Calculations on RuCo11 (space group Pmm2) (-2% biaxial strain in the (001) plane) with DFT (PBE) yield a total magnetic moment per atom of 1.42 Bohr magnetons per atom.
Calculations on Zr₃O (space group R3̄c, No. 167) with DFT-LDA (remark: doubtful: it includes the strain energy of another functional's geometry) yield a formation energy from the elements of -1.64 eV per atom.
Calculations on zinc blende SiGe (space group F4̄3m, No. 216) with DFT-LDA (remark: doubtful: the k-points may have missed a band edge, or a crossing of bands) yield an electron effective mass m* of 0.27 m_e.
With DFT (PBEsol), we obtain for Pb₂SbVO₆ (space group Pmm2, No. 25) (+1% uniaxial strain along [010], other dimensions held) a total magnetic moment per atom of 0.12 Bohr magnetons per atom.